Calculations on a neutral Nb vacancy in Ti2NbRh3 (P4/mmm) (24-atom cell, from the pure elements) with r2SCAN meta-GGA yield a formation energy of 2.19 eV.

Calculations on a neutral Cl vacancy in CsClF2 (R-3m) (32-atom cell, from the pure elements) with WC (remark: doubtful: it includes the strain energy of another functional's geometry) yield a formation energy of 2.00 eV.

With HSE06 hybrid DFT, we obtain for a neutral H interstitial in Fr3As (P63/mmc) (24-atom cell, from the pure elements) (remark: doubtful: it includes the strain energy of another functional's geometry) a formation energy of 0.47 eV.

With PET-OMat-S (machine-learned potential), we obtain for a neutral Ti vacancy (6-fold site) in Ti3ZnC2 (P63/mmc) (48-atom cell, from the pure elements) a formation energy of 7.09 eV.

Calculations on a neutral P vacancy (site 5 of 6) in In5Ga3P6As2 (Pm) (32-atom cell, from the pure elements) with DFT (PBEsol) (remark: doubtful) yield a formation energy of 2.24 eV.

With PET-OMat-S (machine-learned potential), we obtain for neutral V_Sc in tetragonal ScCu₂Si₂ (#139) (25 atoms per supercell, pure elements as reference) a formation energy of 3.50 eV.

With PET-OMAD-S (machine-learned potential), we obtain for neutral V_Te (site 3 of 4) in triclinic W₂TiMoTe₈ (#1) (24 atoms per supercell, pure elements as reference) (remark: doubtful: it includes the strain energy of another functional's geometry) a formation energy of 3.24 eV.

Calculations on neutral In_Hf in rhombohedral MgIn₂HfO₆ (#146) (40 atoms per supercell, pure elements as reference) with DFT (PBEsol) yield a formation energy of 7.48 eV.

Calculations on neutral Au_Zn in tetragonal Sr₂Au₃ZnGa₄ (#115) (40 atoms per supercell, pure elements as reference) with HSE06 hybrid DFT (remark: doubtful: it includes the strain energy of another functional's geometry) yield a formation energy of -0.50 eV.

With r2SCAN meta-GGA, we obtain for neutral Oᵢ in tetragonal CaZn₄Ge₃ (#123) (32 atoms per supercell, pure elements as reference) a formation energy of -0.47 eV.

Calculations on neutral V_Ru in rhombohedral WRu₃Ge₄ (#146) (32 atoms per supercell, pure elements as reference) with DFT (PBEsol) yield a formation energy of 0.96 eV.

With r2SCAN meta-GGA, we obtain for neutral Nᵢ in tetragonal Zr₄AlAs (#124) (24 atoms per supercell, pure elements as reference) a formation energy of -1.87 eV.

Calculations on a neutral Ga vacancy (next to 8 Ga, 2 Hf and 2 Sc) in ScHfGa6 (P4/mmm) (32-atom cell, from the pure elements) with HSE06 hybrid DFT (remark: doubtful: it includes the strain energy of another functional's geometry) yield a formation energy of 0.47 eV.

Calculations on neutral Zr_Hf (next to 9 Hf and 5 Pd) in tetragonal Hf₃ZrPd₂ (#99) (24 atoms per supercell, pure elements as reference) with DFT-LDA (remark: doubtful: it includes the strain energy of another functional's geometry) yield a formation energy of 0.00 eV.

Calculations on a neutral Si vacancy (site 3 of 6) in V2Co3NiSi6 (R3m) (36-atom cell, from the pure elements) with DFT (PBEsol) yield a formation energy of 3.43 eV.

Calculations on neutral Coᵢ in tetragonal YbCoIn₅ (#123) (28 atoms per supercell, pure elements as reference) with DFT (PBEsol) yield a formation energy of 1.12 eV.

Calculations on neutral V_Al (site 2 of 3) in monoclinic CaCu₆Al₆ (#12) (26 atoms per supercell, pure elements as reference) with r2SCAN meta-GGA yield a formation energy of 1.92 eV.

Calculations on a neutral Ti vacancy (site 3 of 4) in HfTi5C3 (C2/m) (36-atom cell, from the pure elements) with r2SCAN meta-GGA yield a formation energy of 5.05 eV.

Calculations on neutral V_Ba (next to 7 Zn) in orthorhombic Ba₄AgZn₃ (#25) (32 atoms per supercell, pure elements as reference) with r2SCAN+SOC (remark: doubtful: it includes the strain energy of another functional's geometry) yield a formation energy of 1.47 eV.

Calculations on neutral V_P (6-fold site) in hexagonal CaRu₆P₄ (#187) (33 atoms per supercell, pure elements as reference) with r2SCAN-L (remark: doubtful: it includes the strain energy of another functional's geometry) yield a formation energy of 4.22 eV.

With MACE-MPA-0 (machine-learned potential), we obtain for neutral V_Rh (next to 2 Mo and 10 Rh) in cubic MoRh₇ (#225) (molybdenum-rich, 32 atoms/cell) a formation energy of 2.02 eV.

Calculations on neutral V_Ti in tetragonal Ti₂Ir₂In (#127) (30 atoms per supercell, pure elements as reference) with optB88-vdW (remark: doubtful: it includes the strain energy of another functional's geometry) yield a formation energy of 3.45 eV.

Calculations on neutral Ag_Cu in tetragonal Pt₉AgCu₂ (#123) (48 atoms per supercell, pure elements as reference) with r2SCAN meta-GGA yield a formation energy of 0.65 eV.

Calculations on neutral V_C (site 1 of 2) in rhombohedral TaNbC₂ (#160) (28 atoms per supercell, pure elements as reference) with r2SCAN meta-GGA yield a formation energy of 1.96 eV.

With r2SCAN meta-GGA, we obtain for a neutral Mg vacancy in MgSc2In (Fm-3m) (32-atom cell, from the pure elements) a formation energy of 0.95 eV.

Calculations on a neutral Cu-on-Si antisite (next to 4 Cu and 4 Zr) in ZrNbCu2Si4 (P4mm) (32-atom cell, from the pure elements) with r2SCAN meta-GGA yield a formation energy of 1.88 eV.

Calculations on neutral V_Si in cubic Mn₃Si (trimanganese silicide) (#225) (manganese-rich, 32 atoms/cell) with DFT-LDA (remark: doubtful: it includes the strain energy of another functional's geometry) yield a formation energy of 4.46 eV.

Calculations on a neutral Rh-on-Zr antisite in HfZrMoRh (F-43m) (32-atom cell, from the pure elements) with r2SCAN meta-GGA yield a formation energy of 0.84 eV.

With HSE06 hybrid DFT, we obtain for neutral V_Ga (5-fold site) in tetragonal La₂Pt₄ZnGa₃ (#115) (30 atoms per supercell, pure elements as reference) (remark: doubtful: it includes the strain energy of another functional's geometry) a formation energy of 2.10 eV.

With PET-OMat-S (machine-learned potential), we obtain for neutral Si_Sn (site 1 of 2) in triclinic Sn₂Si₅Ge₇ (#1) (28 atoms per supercell, pure elements as reference) a formation energy of -0.10 eV.

With HSE06 hybrid DFT, we obtain for a neutral F vacancy in MgMnVP2O8F2 (P-1) (30-atom cell, from the pure elements) (remark: doubtful: it includes the strain energy of another functional's geometry) a formation energy of 3.74 eV.

With DFT (PBEsol), we obtain for a neutral Pd-on-Te antisite in PdCr2Te4 (I41/amd) (28-atom cell, from the pure elements) a formation energy of 2.59 eV.